PBEsol predicts that a neutral Ge vacancy (site 3 of 9) in Sn7Ge9 (P3m1) (48-atom cell, Ge-rich) (remark: doubtful) has a ΔE_f of 1.09 eV.